r2SCAN+rVV10 run on La2Si2I (Imma) finished: interband part of Im ε(ω) at a photon energy of 3 eV = 6.3, interband part of Im ε(ω) at a photon energy of 5 eV = 7.7
DFT-r2SCAN run on Nb3Ru4Zn (#139) finished: interband part of Im ε(ω) at a photon energy of 3 eV = 31, interband part of Im ε(ω) at a photon energy of 5 eV = 13
DFT-r2SCAN run on NiZnSi (#129) finished: interband part of Im ε(ω) at a photon energy of 3 eV = 8.5, interband part of Im ε(ω) at a photon energy of 5 eV = 8.2
DFT-r2SCAN run on CaPdAl (#57) finished: interband part of Im ε(ω) at a photon energy of 3 eV = 6.4, interband part of Im ε(ω) at a photon energy of 5 eV = 5.2
DFT-r2SCAN run on Ca5LaS6 (#12) finished: interband part of Im ε(ω) at a photon energy of 3 eV = 0.11, interband part of Im ε(ω) at a photon energy of 5 eV = 4.2
DFT-r2SCAN run on Sr2Pt6Ge3 (#189) finished: interband part of Im ε(ω) at a photon energy of 0.5 eV = 58, interband part of Im ε(ω) at a photon energy of 0.75 eV = 34, interband part of Im ε(ω) at a photon energy of 1 eV = 35, interband part of Im ε(ω) at a photon energy of 1.25 eV = 20, interband part of Im ε(ω) at a photon energy of 1.5 eV = 17, interband part of Im ε(ω) at a photon energy of 2 eV = 18
DFT-r2SCAN run on Sr3Ga8Al3 (#71) finished: interband part of Im ε(ω) at a photon energy of 0.5 eV = 82, interband part of Im ε(ω) at a photon energy of 0.75 eV = 48, interband part of Im ε(ω) at a photon energy of 1 eV = 37, interband part of Im ε(ω) at a photon energy of 1.25 eV = 32, interband part of Im ε(ω) at a photon energy of 1.5 eV = 30, interband part of Im ε(ω) at a photon energy of 2 eV = 31
DFT-r2SCAN run on Hf4RhZn3 (P4/mmm) finished: interband part of Im ε(ω) at a photon energy of 3 eV = 13, interband part of Im ε(ω) at a photon energy of 5 eV = 9.6
DFT-r2SCAN run on HfZr2Pd5 (#55) finished: interband part of Im ε(ω) at a photon energy of 3 eV = 13, interband part of Im ε(ω) at a photon energy of 5 eV = 12
DFT-r2SCAN run on Ca3Rh4Sb4 (#71) finished: interband part of Im ε(ω) at a photon energy of 0.5 eV = 37, interband part of Im ε(ω) at a photon energy of 0.75 eV = 27, interband part of Im ε(ω) at a photon energy of 1 eV = 22, interband part of Im ε(ω) at a photon energy of 1.25 eV = 18, interband part of Im ε(ω) at a photon energy of 1.5 eV = 17, interband part of Im ε(ω) at a photon energy of 2 eV = 14
DFT-r2SCAN run on YAu2Bi (#225) finished: interband part of Im ε(ω) at a photon energy of 0.5 eV = 97, interband part of Im ε(ω) at a photon energy of 0.75 eV = 76, interband part of Im ε(ω) at a photon energy of 1 eV = 48, interband part of Im ε(ω) at a photon energy of 1.25 eV = 37, interband part of Im ε(ω) at a photon energy of 1.5 eV = 24, interband part of Im ε(ω) at a photon energy of 2 eV = 22
DFT-r2SCAN run on AgCd (Pm-3m) finished: interband part of Im ε(ω) at a photon energy of 0.5 eV = 1.2, interband part of Im ε(ω) at a photon energy of 0.75 eV = 0.34, interband part of Im ε(ω) at a photon energy of 1 eV = 0.14, interband part of Im ε(ω) at a photon energy of 1.25 eV = 0.07, interband part of Im ε(ω) at a photon energy of 1.5 eV = 0.08, interband part of Im ε(ω) at a photon energy of 2 eV = 9.0
DFT-r2SCAN run on Pd6Au5Al (#71) finished: interband part of Im ε(ω) at a photon energy of 3 eV = 9.7, interband part of Im ε(ω) at a photon energy of 5 eV = 4.9
r2SCAN+rVV10 run on Ba3SbO (#221) finished: interband part of Im ε(ω) at a photon energy of 3 eV = 8.8, interband part of Im ε(ω) at a photon energy of 5 eV = 4.5
DFT-r2SCAN run on Ca6ZnIn (#139) finished: interband part of Im ε(ω) at a photon energy of 0.5 eV = 93, interband part of Im ε(ω) at a photon energy of 0.75 eV = 42, interband part of Im ε(ω) at a photon energy of 1 eV = 29, interband part of Im ε(ω) at a photon energy of 1.25 eV = 21, interband part of Im ε(ω) at a photon energy of 1.5 eV = 9.6, interband part of Im ε(ω) at a photon energy of 2 eV = 4.3
DFT-r2SCAN run on YAg4Al8 (I4/mmm) finished: interband part of Im ε(ω) at a photon energy of 0.5 eV = 79, interband part of Im ε(ω) at a photon energy of 0.75 eV = 60, interband part of Im ε(ω) at a photon energy of 1 eV = 49, interband part of Im ε(ω) at a photon energy of 1.25 eV = 44, interband part of Im ε(ω) at a photon energy of 1.5 eV = 37, interband part of Im ε(ω) at a photon energy of 2 eV = 35